Relaxed structures from a DFT study of an adlayer of EtCp on Al/Ru-terminated RuAl(110)

They can include metastable forms and reference structures, such as a clean host or a free molecule. Learned potentials proposed many of the starting structures, and made any amorphous part.

A slab (Al56C49H63Ru56), relaxed in rev-vdW-DF2 with the first 56 atoms held:
224
Lattice="14.6617 0 0 -4.8872 12.0953 0 0 0 27.5" pbc="T T F"
Al 3.665 0 6
Al 10.996 0 6
Ru 1.222 0.864 6
Ru 8.553 0.864 6
Al 6.109 1.728 6
Al 13.44 1.728 6
Ru 3.665 2.592 6
Ru 10.996 2.592 6
Al 1.222 3.456 6
Al 8.553 3.456 6
Ru -1.222 4.32 6
Ru 6.109 4.32 6
Al 3.665 5.184 6
Al 10.996 5.184 6
Ru 1.222 6.048 6
Ru 8.553 6.048 6
Al -1.222 6.912 6
Al 6.109 6.912 6
Ru 3.665 7.776 6
Ru 10.996 7.776 6
Al 1.222 8.639 6
Al 8.553 8.639 6
Ru -1.222 9.503 6
Ru 6.109 9.503 6
Al -3.665 10.367 6
Al 3.665 10.367 6
Ru 1.222 11.231 6
Ru 8.553 11.231 6
Al 0 0 8.116
Al 7.331 0 8.116
Ru 4.887 0.864 8.116
Ru 12.218 0.864 8.116
Al 2.444 1.728 8.116
Al 9.774 1.728 8.116
Ru 0 2.592 8.116
Ru 7.331 2.592 8.116
Al 4.887 3.456 8.116
Al 12.218 3.456 8.116
Ru 2.444 4.32 8.116
Ru 9.774 4.32 8.116
Al 0 5.184 8.116
Al 7.331 5.184 8.116
Ru -2.444 6.048 8.116
Ru 4.887 6.048 8.116
Al 2.444 6.912 8.116
Al 9.774 6.912 8.116
Ru 0 7.776 8.116
Ru 7.331 7.776 8.116
Al -2.444 8.639 8.116
Al 4.887 8.639 8.116
Ru 2.444 9.503 8.116
Ru 9.774 9.503 8.116
Al 0 10.367 8.116
Al 7.331 10.367 8.116
Ru -2.444 11.231 8.116
Ru 4.887 11.231 8.116
Al 10.99 0.004 10.217
Ru 1.223 0.848 10.245
Al 6.108 1.722 10.242
Al 13.431 1.72 10.237
Ru 3.674 2.582 10.204
Ru 10.997 2.589 10.21
Al 1.246 3.451 10.208
Al 8.557 3.463 10.247
Ru -1.216 4.309 10.207
Ru 6.1 4.318 10.209
Al 11.003 5.172 10.219
Ru 1.23 6.041 10.204
Ru 8.567 6.046 10.193
Al -1.207 6.908 10.235
Al 6.092 6.896 10.195
Ru 3.666 7.781 10.205
Ru 11.024 7.757 10.205
Al 1.227 8.649 10.229
Al 8.553 8.632 10.181
Ru 6.1 9.504 10.214
Al -3.649 10.363 10.231
Al 3.652 10.367 10.249
Ru 1.234 11.223 10.226
Ru 8.555 11.244 10.196
Ru 8.537 0.869 10.262
Al 3.67 5.182 10.252
Ru -1.219 9.496 10.272
Al -1.224 12.068 10.273
Al 2.541 1.636 12.248
Al 4.818 3.555 12.237
Al 7.398 5.183 12.209
Al 2.514 6.805 12.209
Al 7.384 10.312 12.216
Al 14.612 0.056 12.268
Al 9.733 1.802 12.284
Ru 0.027 2.677 12.346
Al 12.26 3.368 12.251
Al -0.03 5.228 12.254
Al 9.756 6.957 12.259
Ru 7.279 7.777 12.311
Al -2.424 8.58 12.312
Al 4.826 8.717 12.279
Ru 9.775 9.494 12.292
Al -0.025 10.448 12.333
Ru 12.144 0.832 12.425
Ru 5.001 0.914 12.419
Ru 7.286 2.696 12.421
Ru 2.385 4.261 12.435
Ru 9.85 4.392 12.44
Ru 12.174 6.034 12.386
Ru 4.949 6.184 12.432
Ru 0.037 7.784 12.401
Ru 4.9 11.293 12.394
Al 2.458 12.043 12.352
Ru 2.356 9.467 12.451
Ru -2.536 11.171 12.59
C 1.725 7.653 14.025
C 1.641 2.67 14.111
C 11.533 4.431 14.121
C 6.586 6.313 14.127
C 6.589 11.309 14.079
H 2.405 6.772 14.154
H 7.134 10.36 14.24
C 7.497 1.604 14.319
H 2.154 1.707 14.301
C 5.142 1.86 14.339
C 5.847 3.17 14.275
H 12.208 3.566 14.287
H 7.142 5.381 14.317
C 10.643 9.156 14.274
C -2.622 9.709 14.343
C 9.751 10.285 14.291
C -4.03 11.505 14.313
C 6.195 0.862 14.388
C 0.226 2.758 14.545
C 7.25 2.995 14.519
C 7.322 7.549 14.486
C 12.125 0.434 14.608
H 8.417 1.125 14.645
H 5.35 4.096 14.555
C 10.168 4.284 14.649
C 12.048 5.736 14.579
C 0.38 7.405 14.571
C 5.209 11.281 14.6
H 0.478 0.353 14.715
C 2.325 3.861 14.659
H 0.08 6.366 14.722
C 5.234 6.438 14.71
H 8.391 7.493 14.714
C 2.241 8.878 14.656
H -1.778 9.096 14.664
C -2.683 11.115 14.703
H -0.378 1.885 14.786
H -1.563 5.839 14.842
H 10.403 8.215 14.766
H 3.316 9.004 14.806
H 13.175 0.378 14.906
H 9.832 3.282 14.934
H 4.755 10.322 14.855
H 8.841 10.27 14.895
H 4.272 1.78 14.995
H 7.923 3.716 14.962
H 3.373 3.793 14.963
H 4.647 5.581 15.048
H 0.522 11.18 15.291
H 2.263 11.318 15.302
C 6.477 8.257 15.43
C 1.337 11.893 15.44
C 0.168 3.857 15.49
C 11.065 6.223 15.533
C 10.046 0.245 15.603
C 11.212 0.969 15.624
C 1.399 4.463 15.612
C 9.973 5.389 15.6
C 5.288 7.593 15.617
C 0.25 8.285 15.729
H 3.041 0.676 15.835
C 1.345 9.116 15.77
C -2.024 11.688 15.927
H 6.802 9.126 16.004
H -0.711 4.076 16.097
H -1.05 11.211 16.079
H 11.806 2.96 16.203
H 7.887 5.567 16.157
H 11.229 7.083 16.179
H 9.228 0.365 16.314
H 1.685 6.444 16.437
H 3.323 7.646 16.505
H -1.75 8.513 16.524
C 8.879 5.468 16.628
H 1.569 9.784 16.597
C 11.631 1.972 16.659
C 1.84 5.387 16.706
H 2.93 5.267 16.828
C 4.373 7.762 16.799
C -0.767 8.106 16.822
C 6.199 0.394 16.854
H 7.019 1.116 16.992
H -0.945 7.023 16.952
H 4.291 9.942 16.979
H 5.256 0.926 17.053
H 12.62 1.661 17.05
H 9.035 7.583 17.148
H -3.862 11.976 17.085
H 8.844 4.5 17.164
C -2.902 11.443 17.166
H -3.123 10.371 17.29
H 9.658 2.446 17.46
H 4.576 6.908 17.476
C 9.042 6.599 17.643
C 4.534 9.059 17.589
H 1.426 11.707 17.622
C 10.649 2.128 17.819
C 1.154 5.119 18.05
H 0.066 5.267 17.987
H 5.562 9.189 17.96
H -0.285 9.822 18.088
H -2.395 11.794 18.078
H 9.987 6.505 18.2
C -0.372 8.727 18.161
H 10.518 1.179 18.361
H 1.33 4.085 18.383
H 8.216 6.588 18.368
H 11.005 2.885 18.533
H 0.595 8.336 18.512
H 3.863 9.058 18.462
H 1.538 5.802 18.823
H -1.128 8.507 18.929

A slab (Al56C49H63Ru56), relaxed in rev-vdW-DF2 with the first 56 atoms held:
224
Lattice="14.6617 0 0 -4.8872 12.0953 0 0 0 27.5" pbc="T T F"
Al 3.665 0 6
Al 10.996 0 6
Ru 1.222 0.864 6
Ru 8.553 0.864 6
Al 6.109 1.728 6
Al 13.44 1.728 6
Ru 3.665 2.592 6
Ru 10.996 2.592 6
Al 1.222 3.456 6
Al 8.553 3.456 6
Ru -1.222 4.32 6
Ru 6.109 4.32 6
Al 3.665 5.184 6
Al 10.996 5.184 6
Ru 1.222 6.048 6
Ru 8.553 6.048 6
Al -1.222 6.912 6
Al 6.109 6.912 6
Ru 3.665 7.776 6
Ru 10.996 7.776 6
Al 1.222 8.639 6
Al 8.553 8.639 6
Ru -1.222 9.503 6
Ru 6.109 9.503 6
Al -3.665 10.367 6
Al 3.665 10.367 6
Ru 1.222 11.231 6
Ru 8.553 11.231 6
Al 0 0 8.116
Al 7.331 0 8.116
Ru 4.887 0.864 8.116
Ru 12.218 0.864 8.116
Al 2.444 1.728 8.116
Al 9.774 1.728 8.116
Ru 0 2.592 8.116
Ru 7.331 2.592 8.116
Al 4.887 3.456 8.116
Al 12.218 3.456 8.116
Ru 2.444 4.32 8.116
Ru 9.774 4.32 8.116
Al 0 5.184 8.116
Al 7.331 5.184 8.116
Ru -2.444 6.048 8.116
Ru 4.887 6.048 8.116
Al 2.444 6.912 8.116
Al 9.774 6.912 8.116
Ru 0 7.776 8.116
Ru 7.331 7.776 8.116
Al -2.444 8.639 8.116
Al 4.887 8.639 8.116
Ru 2.444 9.503 8.116
Ru 9.774 9.503 8.116
Al 0 10.367 8.116
Al 7.331 10.367 8.116
Ru -2.444 11.231 8.116
Ru 4.887 11.231 8.116
Al 11.012 -0.001 10.211
Ru 1.198 0.88 10.212
Ru 8.551 0.853 10.244
Al 6.121 1.723 10.224
Al 13.397 1.702 10.209
Ru 3.672 2.61 10.202
Ru 10.983 2.593 10.208
Al 1.249 3.476 10.201
Ru -1.224 4.309 10.204
Ru 6.107 4.296 10.235
Al 3.678 5.184 10.248
Al 10.996 5.187 10.212
Ru 8.551 6.042 10.203
Ru 1.226 6.051 10.209
Al -1.218 6.903 10.238
Al 6.091 6.883 10.202
Ru 3.672 7.772 10.204
Ru 11.013 7.786 10.244
Al 1.234 8.649 10.225
Al 8.595 8.653 10.237
Ru -1.205 9.489 10.229
Ru 6.117 9.495 10.213
Al 3.653 10.352 10.236
Ru 1.215 11.234 10.233
Ru 8.577 11.224 10.229
Al -1.244 12.085 10.215
Al 8.544 3.438 10.265
Al -3.63 10.383 10.259
Al 2.495 1.686 12.224
Al 12.234 3.381 12.249
Al 7.378 5.099 12.236
Al 2.52 6.827 12.226
Al 7.401 10.307 12.242
Al 14.624 0.039 12.282
Ru 4.912 0.892 12.339
Al 9.744 1.791 12.296
Ru -0.017 2.664 12.265
Al 4.83 3.509 12.289
Al -0.042 5.239 12.265
Al 9.732 6.95 12.265
Ru 7.279 7.776 12.298
Al -2.365 8.605 12.289
Al 4.837 8.692 12.276
Al -0.048 10.42 12.327
Al 2.492 12.002 12.302
Ru 12.138 0.846 12.426
Ru 2.373 4.299 12.424
Ru 9.815 4.39 12.41
Ru 12.159 6.013 12.396
Ru 4.95 6.132 12.438
Ru 0.043 7.803 12.395
Ru 2.367 9.467 12.435
Ru 4.93 11.264 12.355
Ru 7.293 2.518 12.491
Ru 9.866 9.535 12.492
Ru -2.484 11.272 12.457
C 1.79 7.764 14.037
C 1.702 2.841 14.053
C 11.514 4.432 14.117
C 6.538 6.209 14.098
C 6.675 11.46 14.128
H 2.25 1.901 14.247
C 4.938 2.126 14.222
H 2.451 6.875 14.192
C 7.026 1.072 14.316
C 6.046 3.132 14.314
H 12.169 3.555 14.297
H 7.146 5.304 14.287
C -3.411 9.034 14.291
H 7.307 10.575 14.346
C 5.554 0.824 14.364
C 0.26 2.782 14.414
C 7.26 7.452 14.441
C -2.514 10.227 14.351
C 9.89 10.85 14.385
H -3.038 8.04 14.523
C 5.258 11.309 14.543
C -3.366 11.39 14.527
H 7.724 0.284 14.611
H -0.213 1.822 14.617
C 7.285 2.458 14.599
C 10.125 4.277 14.591
C 12.008 5.724 14.617
C 0.43 7.562 14.576
C 9.897 9.427 14.585
C 12.02 0.666 14.653
C 2.242 4.057 14.675
H 5.843 4.12 14.71
C 5.198 6.308 14.697
H 0.084 6.537 14.733
H 8.317 7.341 14.696
C 2.321 8.996 14.651
H 4.022 2.321 14.784
H 9.798 3.269 14.849
H 3.395 9.111 14.809
H 4.898 10.312 14.807
H 9.065 11.446 14.774
H -1.606 5.841 14.895
H -1.559 10.125 14.865
H 13.051 0.826 14.973
H 3.282 4.114 15.001
H 4.63 5.44 15.037
H 9.149 8.844 15.115
H 8.119 2.872 15.157
H 0.494 11 15.27
C 0.058 3.819 15.406
C 6.412 8.161 15.387
H -0.944 11.988 15.351
C 0.141 12.021 15.437
C 9.908 0.282 15.508
C 11.002 1.107 15.611
C 1.221 4.528 15.612
C 9.9 5.352 15.563
C 10.987 6.192 15.55
C 5.238 7.475 15.59
C 0.31 8.462 15.713
C 1.423 9.282 15.749
C 1.647 0.17 15.783
H 2.517 0.84 15.78
H 0.775 0.834 15.851
H 6.722 9.05 15.938
H -0.856 3.92 15.992
H 7.8 5.409 16.092
H 9.031 0.335 16.153
H 11.11 7.048 16.213
H 11.416 3.107 16.35
H 3.256 7.574 16.431
H 1.487 6.472 16.538
H -1.681 8.841 16.46
H 1.66 9.986 16.547
C 8.789 5.364 16.576
C 11.301 2.075 16.722
C 5.431 0.412 16.837
C 1.53 5.4 16.793
H -1.048 7.248 16.793
C 4.304 7.645 16.752
C -0.758 8.313 16.758
H 6.522 0.369 16.986
H 5.119 1.458 16.995
H 4.335 9.822 16.968
H 12.297 1.807 17.126
H 8.802 4.387 17.095
H 2.582 5.213 17.075
H 8.839 7.473 17.146
H -4.038 10.708 17.101
H -2.264 10.832 17.122
C -3.194 11.415 17.06
H 4.459 6.767 17.412
H 9.268 2.298 17.496
C 8.88 6.479 17.617
C 4.499 8.918 17.574
H 0.072 11.898 17.622
H -0.423 5.35 17.788
C 10.28 2.056 17.858
C 0.634 5.134 18.005
H 5.517 8.979 17.989
H -3.249 12.059 17.951
H 9.818 6.415 18.191
C -0.347 8.773 18.157
H -0.132 9.851 18.184
H 10.23 1.063 18.33
H 0.699 4.081 18.319
H 8.042 6.414 18.325
H 3.791 8.944 18.415
H 0.559 8.246 18.494
H 10.542 2.791 18.632
H 0.932 5.766 18.855
H -1.149 8.576 18.883

A slab (Al56C56H72Ru56), relaxed in rev-vdW-DF2 with the first 56 atoms held:
240
Lattice="14.6617 0 0 -4.8872 12.0953 0 0 0 27.5" pbc="T T F"
Al 3.665 0 6
Al 10.996 0 6
Ru 1.222 0.864 6
Ru 8.553 0.864 6
Al 6.109 1.728 6
Al 13.44 1.728 6
Ru 3.665 2.592 6
Ru 10.996 2.592 6
Al 1.222 3.456 6
Al 8.553 3.456 6
Ru -1.222 4.32 6
Ru 6.109 4.32 6
Al 3.665 5.184 6
Al 10.996 5.184 6
Ru 1.222 6.048 6
Ru 8.553 6.048 6
Al -1.222 6.912 6
Al 6.109 6.912 6
Ru 3.665 7.776 6
Ru 10.996 7.776 6
Al 1.222 8.639 6
Al 8.553 8.639 6
Ru -1.222 9.503 6
Ru 6.109 9.503 6
Al -3.665 10.367 6
Al 3.665 10.367 6
Ru 1.222 11.231 6
Ru 8.553 11.231 6
Al 0 0 8.116
Al 7.331 0 8.116
Ru 4.887 0.864 8.116
Ru 12.218 0.864 8.116
Al 2.444 1.728 8.116
Al 9.774 1.728 8.116
Ru 0 2.592 8.116
Ru 7.331 2.592 8.116
Al 4.887 3.456 8.116
Al 12.218 3.456 8.116
Ru 2.444 4.32 8.116
Ru 9.774 4.32 8.116
Al 0 5.184 8.116
Al 7.331 5.184 8.116
Ru -2.444 6.048 8.116
Ru 4.887 6.048 8.116
Al 2.444 6.912 8.116
Al 9.774 6.912 8.116
Ru 0 7.776 8.116
Ru 7.331 7.776 8.116
Al -2.444 8.639 8.116
Al 4.887 8.639 8.116
Ru 2.444 9.503 8.116
Ru 9.774 9.503 8.116
Al 0 10.367 8.116
Al 7.331 10.367 8.116
Ru -2.444 11.231 8.116
Ru 4.887 11.231 8.116
Al 3.675 0.004 10.238
Ru 1.239 0.858 10.199
Ru 8.556 0.858 10.206
Al 6.1 1.711 10.245
Al 13.435 1.707 10.222
Al 1.236 3.501 10.23
Al 8.591 3.457 10.162
Ru -1.262 4.326 10.241
Ru 6.124 4.286 10.214
Al 3.638 5.164 10.221
Ru 8.528 6.042 10.175
Ru 1.198 6.071 10.223
Al 6.119 6.92 10.236
Ru 3.671 7.758 10.2
Ru 10.995 7.778 10.204
Al 8.524 8.639 10.199
Ru -1.187 9.5 10.191
Ru 6.099 9.504 10.195
Al 3.648 10.34 10.225
Al -3.611 10.38 10.219
Ru 1.22 11.223 10.203
Ru 8.575 11.219 10.24
Ru 3.657 2.594 10.255
Ru 11.005 2.571 10.255
Al 10.957 5.166 10.261
Al -1.237 6.908 10.269
Al 1.237 8.648 10.299
Al 6.133 12.091 10.256
Al 9.696 6.879 12.131
Al 2.416 6.933 12.219
Al -2.396 8.681 12.222
Ru 9.78 9.508 12.225
Al 2.438 12.074 12.183
Al 0.086 0.006 12.261
Al 9.839 1.617 12.29
Al 2.416 1.753 12.309
Ru -0.035 2.585 12.291
Ru 7.415 2.667 12.321
Al 4.897 3.451 12.28
Al 12.165 3.46 12.295
Al -0.065 5.214 12.286
Al 7.295 5.272 12.263
Ru 4.849 5.977 12.312
Al 4.882 8.543 12.282
Al 0.037 10.395 12.281
Al 7.261 10.378 12.288
Ru 7.337 7.868 12.43
Ru 4.789 11.146 12.352
Ru -2.403 11.242 12.445
Ru 12.3 0.829 12.536
Ru 4.909 0.919 12.457
Ru 9.685 4.286 12.531
Ru 12.111 6.066 12.467
Ru -0.01 7.843 12.492
Ru 2.476 9.469 12.539
Ru 2.368 4.422 12.571
C 6.668 1 14.012
H 8.327 7.603 14.027
C 10.613 6.861 14.149
H 7.271 0.073 14.167
C 0.053 1.478 14.2
C 4.769 4.709 14.2
C 9.686 5.684 14.243
H 5.278 11.1 14.179
C 13.783 0.289 14.283
C 12.484 2.153 14.35
C -0.777 2.643 14.287
C 3.578 3.783 14.324
C 2.769 5.9 14.33
C 4.242 6.051 14.317
H -1.63 10.771 14.265
H 10.24 7.867 14.357
H 2.182 8.58 14.447
C 1.088 8.817 14.361
C 7.435 2.178 14.484
C 11.924 5.034 14.52
C 11.931 6.455 14.539
H 5.146 8.527 14.547
H 8.519 2.098 14.586
H 3.712 2.75 14.629
C 10.497 4.533 14.56
C 4.324 10.612 14.584
H 9.287 11.42 14.619
C 12.463 0.749 14.663
H 1.01 1.403 14.709
H 11.679 2.762 14.725
H 5.699 4.417 14.69
C 2.41 4.544 14.695
H 2.155 6.725 14.693
C 7.459 7.907 14.688
C -2.61 11.149 14.684
C 5.4 1.009 14.75
H 8.743 5.82 14.773
H 4.78 0.13 14.898
H -0.46 3.499 14.87
H 0.285 6.742 14.914
H -1.953 7.111 14.901
C 4.385 9.202 14.942
H 1.356 10.957 14.94
H 12.737 4.489 14.984
H 4.731 6.779 14.963
C 0.169 7.825 14.96
H -3.554 9.139 14.995
H 8.211 9.976 15.118
C 0.777 10.059 15.06
H 6.675 5.899 15.363
C -3.422 10.151 15.353
H 2.935 1.055 15.473
C 7.699 9.095 15.486
C 2.367 0.145 15.637
C 6.711 2.692 15.615
C 6.906 6.934 15.604
H 10.613 0.671 15.713
H 10.191 2.667 15.726
H 0.541 4.732 15.746
H 6.568 11.223 15.693
C 3.657 11.252 15.67
H 8.405 0.227 15.817
C 11.609 0.209 15.77
C 5.542 1.977 15.811
C 10.006 3.753 15.777
H 8.917 3.868 15.803
C 1.522 4.247 15.869
H 1.347 3.165 15.969
C -0.543 8.467 16.009
C -0.187 9.838 16.018
C 3.724 9.016 16.16
H 7.083 3.458 16.295
C 3.263 10.28 16.609
C -3.844 10.638 16.574
H 3.62 8.075 16.701
H -0.601 10.577 16.705
H 3.709 2.509 16.812
H -0.997 5.751 16.834
C 6.723 7.526 16.841
H -2.459 7.823 16.765
C 7.223 8.88 16.76
C -3.278 11.951 16.762
C 4.683 2.047 17.041
C 12.247 0.522 17.131
H 11.679 4.132 17.148
C 10.593 4.296 17.087
H 2.198 5.905 17.119
C -1.406 7.883 17.096
H 13.213 0.004 17.231
C 2.163 4.805 17.152
H 10.408 5.379 17.182
H 4.437 1.013 17.34
H 12.428 1.603 17.255
H 3.195 4.447 17.274
H 10.189 10.105 17.289
C -0.964 6.519 17.621
H 7.211 9.598 17.582
H 1.881 1.697 17.819
H 5.405 6.132 17.785
H 1.977 11.472 17.828
H 11.59 0.187 17.948
H -1.418 8.609 17.926
C 2.595 10.561 17.918
C 1.441 0.701 17.989
H 5.512 3.842 17.979
H 10.129 3.794 17.95
H 1.587 4.507 18.041
H 0.062 6.562 18.011
C 6.175 6.871 18.072
H 0.368 0.872 18.189
C 5.319 2.785 18.217
H 1.904 9.735 18.164
H 7.76 5.389 18.309
H -1.627 6.182 18.432
H 6.278 2.327 18.503
H 5.666 7.624 18.698
H 4.283 11.586 18.848
C 7.264 6.172 18.903
H 4.653 2.758 19.092
C 3.609 10.742 19.059
H -1.728 12.015 19.093
C 2.077 0.068 19.236
H 8.037 6.891 19.212
H 4.231 9.842 19.175
H -3.253 11.178 19.445
H 6.844 5.706 19.807
H 3.102 10.938 20.016
H 1.932 0.701 20.125

A slab (Al56C56H72Ru56), relaxed in rev-vdW-DF2 with the first 56 atoms held:
240
Lattice="14.6617 0 0 -4.8872 12.0953 0 0 0 27.5" pbc="T T F"
Al 3.665 0 6
Al 10.996 0 6
Ru 1.222 0.864 6
Ru 8.553 0.864 6
Al 6.109 1.728 6
Al 13.44 1.728 6
Ru 3.665 2.592 6
Ru 10.996 2.592 6
Al 1.222 3.456 6
Al 8.553 3.456 6
Ru -1.222 4.32 6
Ru 6.109 4.32 6
Al 3.665 5.184 6
Al 10.996 5.184 6
Ru 1.222 6.048 6
Ru 8.553 6.048 6
Al -1.222 6.912 6
Al 6.109 6.912 6
Ru 3.665 7.776 6
Ru 10.996 7.776 6
Al 1.222 8.639 6
Al 8.553 8.639 6
Ru -1.222 9.503 6
Ru 6.109 9.503 6
Al -3.665 10.367 6
Al 3.665 10.367 6
Ru 1.222 11.231 6
Ru 8.553 11.231 6
Al 0 0 8.116
Al 7.331 0 8.116
Ru 4.887 0.864 8.116
Ru 12.218 0.864 8.116
Al 2.444 1.728 8.116
Al 9.774 1.728 8.116
Ru 0 2.592 8.116
Ru 7.331 2.592 8.116
Al 4.887 3.456 8.116
Al 12.218 3.456 8.116
Ru 2.444 4.32 8.116
Ru 9.774 4.32 8.116
Al 0 5.184 8.116
Al 7.331 5.184 8.116
Ru -2.444 6.048 8.116
Ru 4.887 6.048 8.116
Al 2.444 6.912 8.116
Al 9.774 6.912 8.116
Ru 0 7.776 8.116
Ru 7.331 7.776 8.116
Al -2.444 8.639 8.116
Al 4.887 8.639 8.116
Ru 2.444 9.503 8.116
Ru 9.774 9.503 8.116
Al 0 10.367 8.116
Al 7.331 10.367 8.116
Ru -2.444 11.231 8.116
Ru 4.887 11.231 8.116
Al 3.674 0.003 10.237
Ru 1.24 0.86 10.201
Ru 8.555 0.856 10.207
Al 13.437 1.707 10.224
Al 1.232 3.502 10.232
Al 8.588 3.452 10.159
Ru -1.264 4.325 10.238
Ru 6.125 4.286 10.212
Al 3.63 5.161 10.217
Ru 8.528 6.038 10.174
Ru 1.196 6.076 10.22
Al 6.121 6.918 10.235
Ru 3.673 7.757 10.2
Ru 10.994 7.779 10.204
Al 8.524 8.638 10.199
Ru -1.185 9.502 10.193
Ru 6.1 9.504 10.191
Al 3.646 10.341 10.223
Al -3.61 10.382 10.221
Ru 1.22 11.227 10.207
Ru 8.577 11.218 10.242
Al 6.106 1.716 10.252
Ru 3.658 2.594 10.255
Ru 11.004 2.569 10.257
Al 10.957 5.165 10.261
Al -1.24 6.909 10.271
Al 1.242 8.655 10.293
Al 6.133 12.089 10.255
Al 9.692 6.878 12.127
Al 2.414 6.957 12.214
Al -2.395 8.681 12.222
Ru 9.78 9.509 12.228
Al 2.429 12.083 12.193
Al 0.09 0.005 12.267
Al 9.842 1.6 12.293
Al 2.415 1.767 12.311
Ru -0.038 2.579 12.301
Ru 7.439 2.663 12.343
Al 4.912 3.438 12.279
Al 12.165 3.462 12.293
Al -0.074 5.211 12.28
Al 7.294 5.271 12.262
Ru 4.846 5.963 12.304
Al 4.89 8.534 12.262
Al 0.05 10.388 12.287
Al 7.254 10.375 12.289
Ru 7.336 7.862 12.428
Ru 4.78 11.135 12.351
Ru 12.299 0.823 12.525
Ru 4.899 0.917 12.456
Ru 9.673 4.272 12.544
Ru 12.103 6.067 12.469
Ru -0.005 7.843 12.467
Ru -2.399 11.241 12.453
Ru 2.351 4.448 12.568
Ru 2.487 9.485 12.592
C 6.615 0.967 14.042
H 8.317 7.585 14.023
C 10.588 6.864 14.142
H 7.166 0.011 14.193
C 0.029 1.468 14.214
C 4.745 4.654 14.189
C 9.675 5.677 14.244
H 5.158 11.045 14.165
C 13.759 0.28 14.297
C 12.459 2.143 14.344
C -0.803 2.633 14.29
C 3.508 3.79 14.333
C 2.815 5.947 14.319
C 4.288 6.02 14.312
H 10.209 7.87 14.347
H -1.583 10.756 14.3
H 2.177 8.713 14.445
C 1.062 8.896 14.368
C 7.418 2.124 14.508
C 11.921 5.054 14.53
C 11.91 6.476 14.535
H 5.142 8.469 14.475
C 4.2 10.509 14.532
H 8.498 2.007 14.625
H 3.592 2.751 14.632
C 10.498 4.538 14.569
H 9.264 11.41 14.635
C 12.432 0.738 14.653
H 0.982 1.398 14.73
H 11.65 2.757 14.702
H 5.668 4.331 14.672
C 2.38 4.613 14.691
H 0.433 6.713 14.744
H 2.257 6.818 14.664
C 7.456 7.888 14.692
C -2.577 11.102 14.698
C 5.336 1.036 14.755
H 8.73 5.805 14.773
H 4.68 0.184 14.907
H -0.493 3.489 14.876
H -1.99 7.151 14.898
C 0.254 7.776 14.9
C 4.362 9.106 14.897
H 12.736 4.518 15.001
H 4.817 6.719 14.957
H -3.432 9.055 15.028
H 8.191 9.966 15.1
H 1.122 11.001 15.126
C 0.667 10.029 15.197
H 6.701 5.874 15.39
C -3.365 10.081 15.363
H 2.869 1.044 15.481
C 7.687 9.084 15.477
C 2.339 0.111 15.64
H 10.525 0.628 15.589
C 6.694 2.68 15.62
H 0.453 4.833 15.639
C 6.918 6.916 15.619
H 6.5 11.189 15.603
C 11.522 0.177 15.703
C 3.565 11.115 15.671
H 8.277 0.082 15.82
C 5.49 2.02 15.801
H 10.218 2.681 15.76
C 10.011 3.763 15.793
H 8.92 3.854 15.808
C 1.432 4.364 15.832
H 1.26 3.283 15.959
C -0.457 8.237 16.03
C 3.777 8.886 16.143
C -0.232 9.633 16.162
H 7.08 3.448 16.291
C 3.288 10.128 16.628
C -3.836 10.569 16.567
H 3.636 2.619 16.729
H 3.758 7.943 16.689
C -3.325 11.905 16.747
H -1.072 6.335 16.812
C 7.217 8.876 16.755
C 6.734 7.519 16.852
H -0.688 10.279 16.914
C 4.601 2.161 17.004
C 12.067 0.479 17.106
C 10.579 4.34 17.098
C 1.986 4.969 17.134
H 2.042 6.066 17.056
C -1.158 7.405 17.067
H -2.241 7.637 17.064
H 11.67 4.207 17.163
H 10.363 5.417 17.178
H 12.227 1.559 17.255
H 10.198 10.024 17.273
H 8.141 12.062 17.264
H 4.338 1.147 17.353
H 2.997 4.596 17.354
H 6.427 0.038 17.531
H 7.2 9.601 17.571
H 1.718 1.694 17.746
H 5.375 6.188 17.831
H 11.359 0.127 17.873
C 1.332 0.681 17.946
H 5.411 4.001 17.858
H 10.127 3.835 17.966
H 1.335 4.72 17.986
H 1.762 9.665 18.028
C 2.653 10.318 17.971
H 0.249 0.796 18.131
C 6.197 6.877 18.094
C 5.213 2.96 18.152
H 8.007 0.333 18.283
H 7.704 5.306 18.252
C 2.248 11.755 18.284
H 6.165 2.519 18.486
H 0.458 7.424 18.54
C -0.619 7.642 18.484
H 5.757 7.649 18.747
H 3.344 9.943 18.748
H -0.768 8.686 18.793
C 7.273 6.105 18.874
H 4.528 2.982 19.013
H 3.083 0.044 19.087
C 1.992 0.126 19.218
H 8.096 6.775 19.166
H -1.139 6.998 19.209
H 1.768 11.826 19.271
H -3.277 11.216 19.451
H 6.86 5.646 19.785
H 1.798 0.774 20.085
